At the HSE06 level, WHf2S2Se4 in C2 shows a computed energy gap of 0.0 eV.
At the PBEsol level, CaSrN4 in C2, #5 (uniaxial strain ε = +2% along [010]) shows a volume of 14 Å³/atom.
At the PET-OMat-S (machine-learned potential) level, Al9Mo2Nb in Fmmm, #69 shows an E_f of -0.3 eV/atom.
According to SevenNet-0 (machine-learned potential), AlAg4Sc in F-43m, #216 (using the ScCu4Al cell parameters) has a lowest optical phonon frequency at Γ (imaginary shown as negative) of -118.9 1/cm.